DFT results

MACE-MPA-0 (machine-learned potential) run on Nb₄InGa (C2/m, No. 12) finished: cell volume per atom = 18 Å^3/atom
DFT (LDA) run on TiIrSi (P-62m) finished: theoretical E_gap = 0.0 eV
DFT (LDA) run on SnHfO₃ (R3̄c, No. 167) finished: hole conductivity effective mass (directional harmonic mean) = 0.518 m₀, total energy with respect to the R3m structure = 60.67 meV atom⁻¹
PET-OMAD-S+D3(BJ) (machine-learned potential) run on La₃LuS₆ (P3m1, No. 156) (remark: doubtful: it relaxed to a cell whose proportions differ from the given one's by over 8%) finished: polycrystalline shear modulus in the Voigt-Reuss-Hill approximation = 18.32 GPa, Hill-averaged Young's modulus = 50.11 GPa, second-order elastic constant C11 = 98.40 GPa, second-order elastic constant C12 = 54.97 GPa, second-order elastic constant C13 = 56.18 GPa, second-order elastic constant C33 = 61.53 GPa
DFT-HSE06 run on CaAuCuGe₂ (I4̄m2, No. 119) finished: N(E) within ~0.2 eV of EF = 0.273 states/eV per atom
DFT (LDA) run on CrPt2Ni2 (C2/m) (remark: not the ground state) finished: magnetization M = 0.1 Bohr magnetons per atom
HISS run on Ag₂HgSnSe₄ (I4̄2m, No. 121) finished: me* = 0.09 m₀
PET-OMat-S (machine-learned potential) run on Hf₂SbAsBi₂ (P4mm, No. 99) finished: cell volume per atom = 25 Å^3/atom
DD-PBE0 run on LaTiTaO₆ (P3̄1c, No. 163), -0.5% biaxial strain in the (0001) plane finished: theoretical E_gap = 5.7 eV
DFT-HSE06 run on KNa2P (Pmmn), +1.5% biaxial strain in the (001) plane, other dimensions held finished: nearest-neighbor distance averaged over all atoms = 3.070 Å, shortest P–X distance (X in the first shell) = 2.928 Å, longest center-to-vertex distance in the P coordination polyhedron = 2.983 Å
AM05 run on SrCaNI (P3̄m1, No. 164) finished: me* = 0.68 m₀
GFN1-xTB (tight binding) run on Ge (Cmcm, No. 63) finished: N(E) within ~0.4 eV of EF = 0.092 states/eV per atom, frequency of the highest optical mode at Γ in the computed cell = 232.6 cm^-1